Calculated properties

| formula | space group | case | theory | remark | result |
|---|---|---|---|---|---|
| BaRuCuGe2 | I-4m2 | - | revTPSS | - | average DOS within approximately ±0.2 eV of the Fermi level 0.592 states/eV per atom |
| ordered Cd0.5Hg0.5Se | No. 160 | - | PBEsol+D3(BJ) | - | cell volume per atom 28.0 Å^3/atom |
| Ga3InP3As | No. 38 | - | DFT-r2SCAN | - | cell volume per atom 22.2 Å^3/atom |
| ZnTiMg | No. 129 | - | r2SCAN+SOC | - | average DOS within approximately ±0.2 eV of the Fermi level 0.595 states/eV per atom |
| VCs2I3F | No. 71 | +1% uniaxial deformation along [010] | MS1 | - | highest spin moment of any atom 2.692 μ_B |
| BaSr3Au4Sb4 | C2/m | - | DFT-PBEsol | - | frequency of the lowest Γ-point optical mode (negative values denote imaginary frequencies) 30.05 cm-1 |
| NaCa2AsO | P4/mmm | - | DFT-PBEsol | - | enthalpy of formation -1.70 eV atom⁻¹ |
| NaLi2Ta3O6 | Cm | - | PET-OMAD-S (machine-learned potential) | - | frequency of the lowest Γ-point optical mode (negative values denote imaginary frequencies) 166.1 cm-1 |
| HgMgSeTe | No. 156 | - | DFT-r2SCAN | - | cell volume per atom 31.2 Å^3/atom |
| Cu3Au-type Ni3Mn | - | -1% uniaxial deformation along [110] | DFT-PBEsol | - | frequency of the lowest Γ-point optical mode (negative values denote imaginary frequencies) 222.1 cm-1 |
| SrMgZnAl2 | Imm2 | - | DFT-PBEsol | - | average DOS within approximately ±0.2 eV of the Fermi level 0.398 states/eV per atom; Hill shear modulus 34.30 GPa; E_Hill 84.08 GPa; direction-averaged ω_p 5.073 eV; product of resistivity and electron mean free path, averaged over directions 15.00 10⁻¹⁶ Ω m²; Poisson's ratio ν_H in the Hill approximation 0.226 |
| SnCl4 | No. 215 | - | r2SCAN+D3(BJ) | without LO-TO splitting | highest Γ-point phonon frequency 380 cm-1 |